Simulation summary

With r2SCAN+rVV10, we obtain for the etch step (*CH2)2(*O)SiF + HF(g) → (*CH2)(*O)SiF2 + *CH3 (HF breaking the Si-C back bond; CH2 in place of two of the site's O neighbours) on hydroxylated α-cristobalite SiO2(101) with 4.9 single silanols per nm² (surface unit cell of 1.63 nm²) (remark: this method missed its lab check on barriers) an activation energy Ea, referenced to the adsorbed state of 2.17 eV, a transition state energy with respect to the separated reactants of 1.48 eV and an activation barrier in the reverse direction of 2.55 eV.
Calculations on an isolated pair of neutral Na and I atoms (lowest electronic state found, relative to the separate atoms) with scalar-relativistic MP2 (remark: not checked against measurements) yield a potential energy of interaction with the atoms 0.6 Å apart of 657.5 eV, a potential energy of interaction with the atoms 0.7 Å apart of 410.2 eV, a potential energy of interaction with the atoms 0.8 Å apart of 255.6 eV, a potential energy of interaction with the atoms 0.9 Å apart of 158.6 eV, a potential energy of interaction with the atoms 1 Å apart of 100.0 eV and a potential energy of interaction with the atoms 1.1 Å apart of 64.88 eV.
Calculations on rock salt-type Al0.75Sc0.25N:In (16.7% of cations) (fully relaxed, single Al28Sc12In8N48 SQS) with LDA (remark: not checked against measurements) yield a lattice constant a of 4.247 Å.
With r2SCAN+rVV10, we obtain for the reaction O-H* + PH2(tBu) → O-PH(tBu)* + H2 (PH2(tBu) = (tert-butyl)phosphine) on amorphous HfO2 with 6.7 OH per nm² (1.19 nm² cell) (remark: this method missed its lab check on barriers; one patch of a glass that a learned potential made; other bonds change too) an activation energy Ea referenced to the adsorbed state of 2.14 eV and an ETS relative to the separated reactants of 1.13 eV.
Calculations on the H-O pair (interstitial H and interstitial O) in Cu (Fm-3m) (108-site supercell, 4.40 Å apart, sharing no host neighbours, H beside 6 Cu, O beside 6 Cu) with r2SCAN yield a relaxation volume difference ΔΩ_rel (pair minus sum of isolated defects) of -0.1 Å3, a largest displacement among the host lattice atoms of 0.19 Å, a H Bader charge of -0.28 e, a minimum H-Cu distance of 1.82 Å, an O Bader charge of -1.14 e and a minimum O-Cu distance of 1.96 Å.
With PBE0-D3(BJ)//ωB97X-D3(BJ), we obtain for the gas-phase dissociative ionization e⁻ + SiMe2Cl → SiMeCl + CH3⁺ + 2 e⁻ (remark: not checked against measurements) a 0 K thermochemical threshold energy of 12.53 eV.
With rev-vdW-DF2, we obtain for an ordered monolayer of the thiol C6H5F9S (R-SH → RS* + ½ H2, R = 1H,1H,2H,2H-perfluorohexyl) on adsorbate-free Mo(110) surface (grafting density 2.86 molecules/nm², 1 per simulation cell) a number of gauche defects in the chains of 0 per cell, a mean number of surface anchoring bonds of 3 per molecule and an average S(molecule)–Mo(surface) bond distance of 2.47 Å.
With HSE06, we obtain for interstitial F next to interstitial O in 4H-SiC (P63mc) (4H polytype, charge 0, spin 1/2, about Cs symmetry, nucleus: Si with 4 C at 1.88 to 1.91 Å, 4.6 Å from the atom with the most spin) (remark: this charge is never the stable one; the isotropic part lacks core polarization) a ²⁹Si principal hyperfine coupling constant (smallest in magnitude) of -21.4 MHz, an intermediate-magnitude principal value of the ²⁹Si hyperfine tensor of -22.1 MHz and a ²⁹Si principal hyperfine coupling constant of largest magnitude of -35.8 MHz.